DFT results

With a collision-limit estimate on ωB97M-V//PBE0-D3(BJ), we obtain for the gas-phase reaction Rh(Me-amd)(CO)2 → Rh(CO)2 + Me-amd (Me-amd: N,N'-dimethylacetamidinato) (remark: not checked against measurements; unsure, as CCSD(T) disagrees) an upper limit of log10 k∞ (k∞ in s⁻¹) at 200 °C of -20.6, an upper limit of log10 k∞ (k∞ in s⁻¹) at 300 °C of -13.4 and an upper limit of log10 k∞ (k∞ in s⁻¹) at 400 °C of -8.4.

With a collision-limit estimate on ωB97M-V//PBE0-D3(BJ), we obtain for the gas-phase reaction Ru(PF3)3 → Ru(PF3)2 + PF3 (remark: not checked against measurements; a ground state's spin is unsure) an upper limit of log10 k∞ (k∞ in s⁻¹) at 200 °C of 1.7, an upper limit of log10 k∞ (k∞ in s⁻¹) at 300 °C of 4.7 and an upper limit of log10 k∞ (k∞ in s⁻¹) at 400 °C of 6.8.

With a collision-limit estimate on ωB97M-V//PBE0-D3(BJ), we obtain for the gas-phase reaction IrCp(CO)(N2) → IrCp(CO) + N2 (remark: not checked against measurements; a ground state's spin is unsure) an upper limit of log10 k∞ (k∞ in s⁻¹) at 200 °C of 5.0, an upper limit of log10 k∞ (k∞ in s⁻¹) at 300 °C of 7.2 and an upper limit of log10 k∞ (k∞ in s⁻¹) at 400 °C of 8.8.

With a collision-limit estimate on PBE0-D3(BJ), we obtain for the gas-phase reaction Ni(CO)3(PF3) → Ni(CO)3 + PF3 (remark: not checked against measurements) an upper limit of log10 k∞ (k∞ in s⁻¹) at 200 °C of 6.4, an upper limit of log10 k∞ (k∞ in s⁻¹) at 300 °C of 8.5 and an upper limit of log10 k∞ (k∞ in s⁻¹) at 400 °C of 10.0.

Calculations on the gas-phase reaction As(NMe2) → As + NMe2 with a collision-limit estimate on ωB97M-V//PBE0-D3(BJ) (remark: not checked against measurements; spin-contaminated; a ground state's spin is unsure) yield an upper limit of log10 k∞ (k∞ in s⁻¹) at 200 °C of -6.4, an upper limit of log10 k∞ (k∞ in s⁻¹) at 300 °C of -2.4 and an upper limit of log10 k∞ (k∞ in s⁻¹) at 400 °C of 0.5.

With a collision-limit estimate on ωB97M(2)//PBE0-D3(BJ), we obtain for the gas-phase reaction ZnMe(StBu) → ZnMe + StBu (remark: not checked against measurements) an upper limit of log10 k∞ (k∞ in s⁻¹) at 200 °C of -20.1, an upper limit of log10 k∞ (k∞ in s⁻¹) at 300 °C of -13.4 and an upper limit of log10 k∞ (k∞ in s⁻¹) at 400 °C of -8.7.

Calculations on the gas-phase reaction NbH5 → NbH4 + H with a collision-limit estimate on ωB97M(2)//PBE0-D3(BJ) (remark: not checked against measurements) yield an upper limit of log10 k∞ (k∞ in s⁻¹) at 200 °C of -9.8, an upper limit of log10 k∞ (k∞ in s⁻¹) at 300 °C of -5.3 and an upper limit of log10 k∞ (k∞ in s⁻¹) at 400 °C of -2.2.

With a collision-limit estimate on ωB97M(2)//PBE0-D3(BJ), we obtain for the gas-phase reaction PMe2(SiH3) → PMe2 + SiH3 (remark: not checked against measurements) an upper limit of log10 k∞ (k∞ in s⁻¹) at 200 °C of -13.6, an upper limit of log10 k∞ (k∞ in s⁻¹) at 300 °C of -8.1 and an upper limit of log10 k∞ (k∞ in s⁻¹) at 400 °C of -4.2.

Calculations on the gas-phase reaction AgCl(C2H4) → AgCl + C2H4 with a collision-limit estimate on PBE0-D3(BJ) (remark: not checked against measurements) yield an upper limit of log10 k∞ (k∞ in s⁻¹) at 200 °C of 4.6, an upper limit of log10 k∞ (k∞ in s⁻¹) at 300 °C of 6.8 and an upper limit of log10 k∞ (k∞ in s⁻¹) at 400 °C of 8.3.

With a collision-limit estimate on ωB97M-V//PBE0-D3(BJ), we obtain for the gas-phase reaction TiCp2(NEtMe)2 → TiCp2(NEtMe) + NEtMe (remark: not checked against measurements) an upper limit of log10 k∞ (k∞ in s⁻¹) at 200 °C of 3.6, an upper limit of log10 k∞ (k∞ in s⁻¹) at 300 °C of 6.6 and an upper limit of log10 k∞ (k∞ in s⁻¹) at 400 °C of 8.8.

Calculations on the gas-phase reaction Si(CF3)Cl3 → SiCl3 + CF3 with a collision-limit estimate on CCSD(T)//PBE0-D3(BJ) (remark: not checked against measurements) yield an upper limit of log10 k∞ (k∞ in s⁻¹) at 200 °C of -19.3, an upper limit of log10 k∞ (k∞ in s⁻¹) at 300 °C of -12.5 and an upper limit of log10 k∞ (k∞ in s⁻¹) at 400 °C of -7.8.

Calculations on the gas-phase reaction TaCl2(OH)3 → TaCl(OH)3 + Cl with a collision-limit estimate on ωB97M-V//PBE0-D3(BJ) (remark: not checked against measurements) yield an upper limit of log10 k∞ (k∞ in s⁻¹) at 200 °C of -27.9, an upper limit of log10 k∞ (k∞ in s⁻¹) at 300 °C of -19.9 and an upper limit of log10 k∞ (k∞ in s⁻¹) at 400 °C of -14.3.

Calculations on the gas-phase reaction FeCpI(CO)2 → FeCpI(CO) + CO with a collision-limit estimate on PBE0-D3(BJ) (remark: not checked against measurements; a ground state's spin is unsure) yield an upper limit of log10 k∞ (k∞ in s⁻¹) at 200 °C of 6.8, an upper limit of log10 k∞ (k∞ in s⁻¹) at 300 °C of 8.9 and an upper limit of log10 k∞ (k∞ in s⁻¹) at 400 °C of 10.4.

Calculations on the gas-phase reaction ZnMePh → ZnMe + Ph with a collision-limit estimate on PBE0-D3(BJ) (remark: not checked against measurements) yield an upper limit of log10 k∞ (k∞ in s⁻¹) at 200 °C of -17.8, an upper limit of log10 k∞ (k∞ in s⁻¹) at 300 °C of -11.4 and an upper limit of log10 k∞ (k∞ in s⁻¹) at 400 °C of -6.9.

With a collision-limit estimate on r2SCAN-D4//PBE0-D3(BJ), we obtain for the gas-phase reaction Sn(NMe2)(OH)3 → Sn(NMe2)(OH)2 + OH (remark: not checked against measurements) an upper limit of log10 k∞ (k∞ in s⁻¹) at 200 °C of -17.4, an upper limit of log10 k∞ (k∞ in s⁻¹) at 300 °C of -11.2 and an upper limit of log10 k∞ (k∞ in s⁻¹) at 400 °C of -6.8.

With a collision-limit estimate on PBE0-D3(BJ), we obtain for the gas-phase reaction GaMe2Br → GaMe2 + Br (remark: not checked against measurements) an upper limit of log10 k∞ (k∞ in s⁻¹) at 200 °C of -27.1, an upper limit of log10 k∞ (k∞ in s⁻¹) at 300 °C of -19.5 and an upper limit of log10 k∞ (k∞ in s⁻¹) at 400 °C of -14.1.

Calculations on the gas-phase reaction InH3(C2H4) → InH3 + C2H4 with a collision-limit estimate on ωB97M(2)//PBE0-D3(BJ) (remark: not checked against measurements) yield an upper limit of log10 k∞ (k∞ in s⁻¹) at 200 °C of 12.0, an upper limit of log10 k∞ (k∞ in s⁻¹) at 300 °C of 12.6 and an upper limit of log10 k∞ (k∞ in s⁻¹) at 400 °C of 13.0.

Calculations on the gas-phase reaction GeH2Me2 → GeHMe2 + H with a collision-limit estimate on CCSD(T)//PBE0-D3(BJ) (remark: not checked against measurements) yield an upper limit of log10 k∞ (k∞ in s⁻¹) at 200 °C of -22.6, an upper limit of log10 k∞ (k∞ in s⁻¹) at 300 °C of -15.7 and an upper limit of log10 k∞ (k∞ in s⁻¹) at 400 °C of -10.8.

Calculations on the gas-phase reaction Ga(NEt2)3 → Ga(NEt2)2 + NEt2 with a collision-limit estimate on r2SCAN-D4//PBE0-D3(BJ) (remark: not checked against measurements) yield an upper limit of log10 k∞ (k∞ in s⁻¹) at 200 °C of -9.2, an upper limit of log10 k∞ (k∞ in s⁻¹) at 300 °C of -4.0 and an upper limit of log10 k∞ (k∞ in s⁻¹) at 400 °C of -0.4.

Calculations on the gas-phase reaction TaF4(NHtBu) → TaF4 + NHtBu with a collision-limit estimate on ωB97M-V//PBE0-D3(BJ) (remark: not checked against measurements) yield an upper limit of log10 k∞ (k∞ in s⁻¹) at 200 °C of -22.2, an upper limit of log10 k∞ (k∞ in s⁻¹) at 300 °C of -14.8 and an upper limit of log10 k∞ (k∞ in s⁻¹) at 400 °C of -9.6.

Calculations on the gas-phase reaction NbCl5(OH2) → NbCl5 + H2O with a collision-limit estimate on r2SCAN-D4//PBE0-D3(BJ) (remark: not checked against measurements) yield an upper limit of log10 k∞ (k∞ in s⁻¹) at 200 °C of 9.6, an upper limit of log10 k∞ (k∞ in s⁻¹) at 300 °C of 10.8 and an upper limit of log10 k∞ (k∞ in s⁻¹) at 400 °C of 11.5.

Calculations on the gas-phase reaction In(iPr-amd) → In + iPr-amd (iPr-amd: N,N'-diisopropylacetamidinato) with a collision-limit estimate on CCSD(T)//PBE0-D3(BJ) (remark: not checked against measurements; spin-orbit coupling is treated only roughly) yield an upper limit of log10 k∞ (k∞ in s⁻¹) at 200 °C of -18.8, an upper limit of log10 k∞ (k∞ in s⁻¹) at 300 °C of -12.6 and an upper limit of log10 k∞ (k∞ in s⁻¹) at 400 °C of -8.2.

With a collision-limit estimate on CCSD(T)//PBE0-D3(BJ), we obtain for the gas-phase reaction CoCl → Co + Cl (remark: not checked against measurements; a large T1 diagnostic) an upper limit of log10 k∞ (k∞ in s⁻¹) at 200 °C of -19.8, an upper limit of log10 k∞ (k∞ in s⁻¹) at 300 °C of -13.7 and an upper limit of log10 k∞ (k∞ in s⁻¹) at 400 °C of -9.4.

With a collision-limit estimate on ωB97M(2)//PBE0-D3(BJ), we obtain for the gas-phase reaction YCp3(PH3) → YCp3 + PH3 (remark: not checked against measurements) an upper limit of log10 k∞ (k∞ in s⁻¹) at 200 °C of 12.0 and an upper limit of log10 k∞ (k∞ in s⁻¹) at 300 °C of 12.9.